Crystal	Symmetry	Case	Method	Result
Al2Co2IrPtTi2	P-4m2, no. 115	-	DFT-r2SCAN	density of states within about 0.4 eV of the Fermi energy 0.298 states/eV per atom; spin polarisation in the vicinity of the Fermi level 94.62 %; maximum local spin moment 1.528 μB
ZrCuGe2	P4/nmm	Si substituting for Ge (4-fold site), 1 in 16	DFT-PBEsol	density of states within about 0.4 eV of the Fermi energy 0.383 states/eV per atom
MnP3Pt7Sr2	F222, no. 22	-	DFT-PBEsol	density of states within about 0.4 eV of the Fermi energy 0.397 states/eV per atom; spin polarisation in the vicinity of the Fermi level 12.32 %; maximum local spin moment 4.060 μB
SiTaW	P-62m, no. 189	-	DFT-PBEsol	density of states within about 0.4 eV of the Fermi energy 0.367 states/eV per atom
CoMo2Rh5	Amm2, no. 38	neutral Mo_Rh (site 2 of 3), calculated in a cell of 32 atoms	DFT-HSE06	density of states within about 0.4 eV of the Fermi energy 0.443 states/eV per atom; spin polarisation in the vicinity of the Fermi level 6.71 %; net magnetic moment of the simulation cell (spin only) 8.171 μB; maximum local spin moment 2.242 μB
GeMg3Rh3	R-3m, no. 166	neutral V_Mg, calculated in a cell of 28 atoms	DFT-PBEsol	density of states within about 0.4 eV of the Fermi energy 0.302 states/eV per atom
Nb2STe7W2	P3m1, no. 156	-	rVV10	density of states within about 0.4 eV of the Fermi energy 0.531 states/eV per atom
IrRh3Sc6Sn2	I4mm, no. 107	-	DFT-PBEsol	density of states within about 0.4 eV of the Fermi energy 0.509 states/eV per atom; mixing enthalpy with respect to P4/mmm Sc3Ir2Sn and P4/mmm Sc3Rh2Sn -2.200 meV/atom